Simulation summary

formula	space group	functional	formation energy per atom [eV atom⁻¹]	experiment
MgFeOCl₃	P2₁/m	r2SCAN+U+rVV10	-1.7	-
La(OH)₃·H₂O	Pm	r2SCAN+D4	-1.8	-
MgBe₂Nb₂S₆	Pm	r²SCAN	-1.3	-
CuSiO₂F₂	Cmcm	r²SCAN	-2.4	-
K₁₃Fe₄O₁₇	P1̄	r2SCAN+U	-1.5	-
TiTaP	P-62m	PBE	-0.8	-
KNi3P2	P-3m1	LDA	-0.5	-
K₂PtCl₄	P4/mmm	r²SCAN	-1.6	formation enthalpy -254.7 kcal/mol (298 K)
Li2YScO4	P2/c	r²SCAN	-3.1	-
VS₂Cl₂	C2/m	PBE	-0.9	-
Cu₂ScO₄	I4₁/a	r²SCAN	-1.8	-
Ba2AsI2	C2/m	r2SCAN+rVV10	-1.7	-
NaCaYF₆	P3	r2SCAN+rVV10	-4.1	-
Mn2Se2O7	C2	HSE06	-1.2	-
NbAl₂	Cmcm	r²SCAN	-0.4	-
Sc₂Ni₂AlSi	Pmc2₁	r²SCAN	-0.7	-